First-principles data

## HfReSi (No. 189), r2SCAN structure
r2SCAN + Boltzmann transport with a constant relaxation time results
remark: this method missed its lab check on Hall coefficients for a constant mean free path; so anisotropic that a polycrystal's value can lie far from the mean
ordinary weak-field Hall coefficient at 295 K (negative if electron-like) (field along a): 8.64 ×10⁻¹⁰ m³/C
ordinary weak-field Hall coefficient at 295 K (negative if electron-like) (field along c): 23.6 ×10⁻¹⁰ m³/C
ordinary weak-field Hall coefficient at 295 K (negative if electron-like) (averaged over directions): 13.6 ×10⁻¹⁰ m³/C